First-principles data

With PET-OMAD-S (machine-learned potential), we obtain for MgCu2-type SrAl2 in Fd-3m an incompressibility of 49 GPa.
With PET-OMat-S (machine-learned potential), we obtain for Cd3ZnSSe3 in R3m an incompressibility of 49 GPa.
Calculations on Th2SbO2I in P4mm with PBEsol yield an incompressibility of 77 GPa.
Calculations on fcc Al with SevenNet-0 (machine-learned potential) yield an incompressibility of 81 GPa. In experiments on Al (Fm-3m), the bulk modulus is 75.2 GPa.
Calculations on Al2InGaO6 in R3 with MACE-MPA-0 (machine-learned potential) yield an incompressibility of 195 GPa.
With LDA, we obtain for CsKS in F-43m an incompressibility of 20 GPa.
With PET-MAD-S 1.6 (machine-learned potential), we obtain for Ag6GaSn in Pmm2 an incompressibility of 78 GPa.
Calculations on Ga3P2As in P3m1 with PBEsol+D3 yield an incompressibility of 84 GPa.
With r2SCAN, we obtain for Al4SbAs3 in P-43m an incompressibility of 70 GPa.
Calculations on Sn8Ge7C in F-43m with PBEsol yield an incompressibility of 49 GPa.
Calculations on AgH4SbO4 in P2/m with MACE-MPA-0+D3(BJ) (machine-learned potential) yield an incompressibility of 43 GPa.
Calculations on HfO2 in Pca21 with PBEsol yield an incompressibility of 231 GPa. Measurements on HfO2 (PbCl2 type, Pnma) find a bulk modulus of 340 GPa.